Computed values

According to r2SCAN, an O atom (bonded to 2 In, 1 Ga and 1 Zn; 3.41 Å from the defect) at two interstitial H from a split H2 (charge 0; as one H on metal and a hydroxyl; the metals nearest to either H are Zn at 1.9 Å, In at 1.9 Å, Ga at 2.4 Å, In at 2.5 Å and Zn at 3.2 Å) in reduced-density amorphous InGaZnO₄ (ρ = 4.75 g cm⁻³) (remark: not checked against measurements; a learned potential made the glass; with the core hole its sign may differ) has an initial-state O 1s binding-energy shift (relative to its element's mean in the defect-free film) of 0.16 eV and an initial-state O 1s binding-energy shift (relative to the same atom without the defect) of -0.01 eV.

According to r2SCAN, an O atom (bonded to 3 In; 3.04 Å from the defect) at an O vacancy holding one H (charge -1; as H on metal; the missing O was bonded to 3 In and 1 Zn; nearest metals In at 1.8 Å, In at 2.3 Å, Zn at 2.7 Å, In at 3.7 Å and In at 3.8 Å) in amorphous In-Zn-O with In:Zn = 2:1 (remark: not checked against measurements; a learned potential made the glass; it may ionize in a larger cell; metals trap two of the electrons, and in HSE06 such forms are almost never as stable as charge +1; without the cell's charged background, about 0.2 eV higher per unit of positive charge; with the core hole its sign may differ) has an initial-state O 1s binding-energy shift (relative to its element's mean in the defect-free film) of -0.32 eV and an initial-state O 1s binding-energy shift (relative to the same atom without the defect) of -0.19 eV.